{"formula": "a free-standing (001) film of 6 cation layers cut from polar orthorhombic (Pca21) HfO2", "case": "polar axis c, in-plane lattice relaxed, with areas as cut, with 1 × (OH⁻ added on the positive face and H⁺ added on the negative face) per 26 Å² cell", "xc": "r²SCAN+rVV10", "remark": "the same calculation in HSE06 missed its lab check; sensitive to the arrangement of H; the k-mesh can miss a band edge", "bulk-referenced IP on the positive side of the polarization [eV]": 6.87, "E_vac − E_VBM(bulk) at the negative polar surface [eV]": 6.75}
{"formula": "a free-standing (100) film of 8 cation layers cut from tetragonal (P42/nmc) ZrO2", "case": "indexed on a 3.6 × 3.6 × 5.2 Å cell, with 1 HF taken up on each face per 37 Å² cell", "xc": "one-shot HSE06 on r²SCAN+rVV10 orbitals and geometries", "remark": "not checked against measurements; sensitive to the arrangement of H; the k-mesh can miss a band edge", "ionisation energy (mean of both faces) [eV]": 8.35, "mean of the top- and bottom-surface EAs [eV]": 2.58, "computed energy band gap (counting any surface states) [eV]": 5.8}
{"formula": "vacuum-separated Hf0.5Zr0.5O2 (100) slab containing 8 cation planes and constructed from the tetragonal structure (space group P42/nmc)", "case": "indexed with a = 3.6 Å, b = 3.6 Å, c = 5.2 Å, alternating Hf/Zr planes, +3% in-plane biaxial strain, unpassivated", "xc": "r²SCAN+rVV10", "remark": "not checked against measurements; it may have no barrier to the lower form; only metastable; the k-mesh can miss a band edge", "ionisation energy (mean of both faces) [eV]": 6.53, "mean of the top- and bottom-surface EAs [eV]": 2.39, "computed energy band gap (counting any surface states) [eV]": 4.2}